DFT results

PET-MAD-S 1.6 (machine-learned potential) run on Na4BaN2 (space group I41/amd, #141) finished: formation energy = 0.00 eV/atom
PBE run on CuAu-ordered GaSb0.5As0.5 finished: a-axis length = 4.235 angstrom, cell parameter along the c axis = 5.983 angstrom, density ρ = 5.201 g/cc, ⟨dNN⟩ = 2.565 angstrom
PBE run on NaLi2F3 (space group Immm, #71), 6 GPa finished: cell volume per atom = 9.3 A^3/atom
vdW-DF-cx run on LuIn3 (space group Pm-3m, #221) finished: lowest zone-center optical phonon frequency (negative if imaginary) = 88.11 cm⁻¹
PBEsol run on LiCoSc2 (space group Fm-3m) (remark: doubtful: differences from other cells or methods may come from unequal k-meshes, smearings or other settings; without LO-TO splitting) finished: maximum zone-center phonon frequency (no LO-TO splitting) = 419 cm⁻¹
PBE run on GaAlNAs (space group P3m1, #156) (remark: doubtful: differences from other cells or methods may come from unequal k-meshes, smearings or other settings; without LO-TO splitting) finished: maximum zone-center phonon frequency (no LO-TO splitting) = 646 cm⁻¹
r2SCAN run on ordered In0.5Al0.5Sb (space group Amm2, #38) finished: cell volume per atom = 27.1 A^3/atom
PET-OMAD-S (machine-learned potential) run on ordered WTe0.5Se1.5, sheet (remark: without LO-TO splitting) finished: maximum zone-center phonon frequency (no LO-TO splitting) = 293 cm⁻¹
LDA run on Ga2AlP3 (space group P3m1), +1% uniaxial strain along [0001] finished: cell volume per atom = 20.2 A^3/atom
HSE06@PBE run on Cd2HgZnS4 (space group P3m1, #156) finished: calculated Eg^dir = 1.579 eV
r2SCAN run on Ga3P2As (space group Imm2), -2.4% uniaxial strain along [001] finished: calculated band gap = 1.51 eV
r2SCAN run on BaGe (space group Cmcm) (remark: doubtful) finished: average band velocity magnitude at EF = 2.852 10⁵ m/s
PBE run on Sc2LuAlO6 (space group P-6m2, #187), 16 GPa finished: conduction-band effective mass = 0.54 m₀
PBEsol run on C15 SrPd2, constrained to the SrRh2 lattice (remark: without LO-TO splitting) finished: maximum zone-center phonon frequency (no LO-TO splitting) = 257 cm⁻¹
PBE run on wurtzite AlP (space group P63mc) finished: conduction-band effective mass = 0.33 m₀
PBE+D3(BJ) run on MoVSSe3 (space group P3m1, #156), -1% isotropic strain within the (0001) plane finished: magnetic moment per atom = 0.13 μB/atom